[MACE-MPA-0+D3(BJ) (machine-learned potential)] Hf3Zr2Se10 (space group P-3m1): frequency of the lowest Γ-point optical mode (negative values denote imaginary frequencies) = 12.85 cm-1
[DFT (PBEsol)] InGaSe2, two-dimensional crystal: frequency of the lowest Γ-point optical mode (negative values denote imaginary frequencies) = 44.34 cm-1
[DFT (PBEsol)] purple plague (AuAl2) (space group Fm-3m), +1.6% [001] uniaxial strain: frequency of the lowest Γ-point optical mode (negative values denote imaginary frequencies) = 226.9 cm-1
[PET-MAD-S 1.6 (machine-learned potential)] Zr5C2N3 (space group R-3m): frequency of the lowest Γ-point optical mode (negative values denote imaginary frequencies) = 99.24 cm-1
[r2SCAN meta-GGA] Ga4NP3 (space group P-4m2), +4.5% [100]/[001] shear strain: frequency of the lowest Γ-point optical mode (negative values denote imaginary frequencies) = 89.50 cm-1
[DFT (PBE)] hcp Ag (space group P63/mmc): frequency of the lowest Γ-point optical mode (negative values denote imaginary frequencies) = 66.31 cm-1
[PET-OMat-S (machine-learned potential)] Mn2SiWO7 (space group Cm): frequency of the lowest Γ-point optical mode (negative values denote imaginary frequencies) = 77.57 cm-1
[DFT (PBE)] SiC (space group R-3m): frequency of the lowest Γ-point optical mode (negative values denote imaginary frequencies) = 199.1 cm-1
[GFN1-xTB (tight binding)] WZ InP, +2.25% [11-20]/[1-100] shear strain: frequency of the lowest Γ-point optical mode (negative values denote imaginary frequencies) = 45.72 cm-1
[PET-OMAD-S+D3(BJ) (machine-learned potential)] Ga6P4SbAs (space group Cm): frequency of the lowest Γ-point optical mode (negative values denote imaginary frequencies) = 60.45 cm-1
[PET-OMAD-S+D3(BJ) (machine-learned potential)] ZrPtS4 (space group C2/m), +1.6% uniaxial strain along [001]: frequency of the lowest Γ-point optical mode (negative values denote imaginary frequencies) = -99.09 cm-1
[rev-vdW-DF2] 1T-HfSe2: frequency of the lowest Γ-point optical mode (negative values denote imaginary frequencies) = 94.63 cm-1